1. Ag2CuIn4 (space group C2/m, No. 12), (100) face, 11.9 Å film: HSE03 (remark: doubtful: it includes the strain energy of another functional's geometry) E_surf 0.70 J m-2
2. MoAl (space group P4/nmm, No. 129), (100) face, 8.0 Å film: vdW-DF-cx (remark: doubtful: it includes the strain energy of another functional's geometry) E_surf 2.89 J m-2
3. VFeGa (space group I4mm, No. 107), (110) face, 14.1 Å film: r2SCAN+rVV10 E_surf 2.22 J m-2
4. Sc4CoCu3 (space group P4/mmm, No. 123), (110) face, 4.5 Å film: SevenNet-l3i5 (machine-learned potential) E_surf 0.91 J m-2
5. MoPt5 (space group P-62m, No. 189), (10-10) face, 16.6 Å film: PET-OMat-S (machine-learned potential) E_surf 1.85 J m-2
6. V2Sn (space group I4/mmm, No. 139), (110) face, 6.9 Å film: DFT-HSE06 (remark: doubtful: it includes the strain energy of another functional's geometry) E_surf 1.65 J m-2
7. Ag2S (space group P212121, No. 19), (001) face, 10.6 Å film: HISS (remark: doubtful: it includes the strain energy of another functional's geometry) E_surf 0.34 J m-2
8. InSbSnS (space group R3m, No. 160), (11-20) face, 7.1 Å film: DFT-r2SCAN E_surf 0.26 J m-2
9. YGeS (space group I4/mmm, No. 139), (100) face, 3.7 Å film: PET-OMat-S (machine-learned potential) E_surf 0.72 J m-2
10. bowieite (Rh2S3), (010) face, 6.0 Å film: HISS (remark: doubtful: it includes the strain energy of another functional's geometry) E_surf 1.39 J m-2
11. ordered Sr0.375Ca0.625 (space group R-3m, No. 166), (11-20) face, 4.0 Å film: DFT-PBEsol E_surf 0.53 J m-2
12. Au4Ag (space group C2/m, No. 12), (110) face, 10.3 Å film: EAM (force field) (remark: doubtful) E_surf 1.22 J m-2
13. Rb2CaBr4 (space group C2/m, No. 12), (010) face, 10.8 Å film: DFT (LDA) (remark: doubtful: it includes the strain energy of another functional's geometry) E_surf 0.31 J m-2
14. KScSe2 (space group P-3m1, No. 164), (10-10) face, 13.6 Å film: N12-SX (remark: doubtful: it includes the strain energy of another functional's geometry) E_surf 0.41 J m-2
15. RuSbAs (space group P21/c), (010) surface, 9.6 Å film: DFT (LDA) (remark: doubtful: it includes the strain energy of another functional's geometry) E_surf 1.53 J m-2
16. Cs2SnHgBr6 (space group R-3, No. 148), (10-10) face, 9.2 Å film: r2SCAN+rVV10 (remark: doubtful: it includes the strain energy of another functional's geometry) E_surf 0.17 J m-2